We ran PBEsol on Mg₂BiN [No. 166] and found that its DOS within ~0.4 eV of E_F is 0.138 states/eV per atom.

We ran r2SCAN on a neutral Yb interstitial in YbPdBi [F-43m] (24-atom cell, from the pure elements) (remark: doubtful) and found that its defect formation energy is -0.78 eV.